Q: What does HSE06 give for LiNO3 (R32)?
A: The calculated band gap is 4.9 eV.

Task: estimate the HSE06 result for Sr4GeS5 (I4) (at 2 GPa).
Answer: calculated band gap 3.0 eV

Task: estimate the MN15 result for InGa3Te3S (P3m1) (-2% biaxial strain in the (0001) plane).
Answer: calculated band gap 2.6 eV

Task: estimate the PBEsol result for ordered ZnS0.25Se0.75 (I-42m) (+2% uniaxial strain along [001], other dimensions held).
Answer: calculated band gap 1.3 eV